Calculated properties

Q: What does HLE17 give for LuOBr (Pmmn, #59) (remark: doubtful)?
A: The hole effective mass mh* harmonically averaged over directions is 2.321 m_0.

Task: estimate the PBEsol result for SiC2N4 (Pn-3m, #224) (remark: doubtful).
Answer: hole effective mass mh* harmonically averaged over directions 0.866 m_0

Q: What does PBEsol give for LaAlSiO (P6_3mc, #186)?
A: The hole effective mass mh* harmonically averaged over directions is 0.696 m_0.

Task: estimate the SCAN result for YbFCl (P4/nmm, #129) (at 3 GPa) (remark: 4f levels left out).
Answer: hole effective mass mh* harmonically averaged over directions 1.196 m_0 and median photon energy of the optical transitions 11.44 eV

Q: What does PBEsol give for FrCrTe2 (R-3m, #166) (remark: doubtful)?
A: The hole effective mass mh* harmonically averaged over directions is 0.409 m_0.

Task: estimate the LAK result for CsKO2 (C2/c, #15).
Answer: hole effective mass mh* harmonically averaged over directions 3.512 m_0

Q: What does PBEsol give for SrGeF (R-3m, #166) (+6.75% shear, axes [1-100] and [11-20])?
A: The hole effective mass mh* harmonically averaged over directions is 0.804 m_0, the strain energy is 10.18 meV atom⁻¹ and the shear stress component is 2.380 GPa.

Q: What does rev-vdW-DF2 give for AuNCO (Pm, #6) (remark: doubtful)?
A: The hole effective mass mh* harmonically averaged over directions is 2.274 m_0.

Task: estimate the r2SCAN+D4 result for C7H4Cl2O (P2_1, #4) (remark: doubtful).
Answer: hole effective mass mh* harmonically averaged over directions 2.945 m_0

Task: estimate the r2SCAN result for NaLaTi2O6 (P4/mmm, #123) (under biaxial strain of -2% in the (100) plane) (remark: doubtful).
Answer: hole effective mass mh* harmonically averaged over directions 1.209 m_0

Task: estimate the TPSS result for KAgO2 (Pmmm, #47).
Answer: hole effective mass mh* harmonically averaged over directions 1.728 m_0

Task: estimate the vdW-DF2 result for NaCdI3 (R-3, #148) (under biaxial strain of -2% in the (0001) plane).
Answer: hole effective mass mh* harmonically averaged over directions 1.053 m_0, strain energy 3.125 meV atom⁻¹ and average in-plane stress (σxx + σyy)/2 (tensile > 0) -0.576 GPa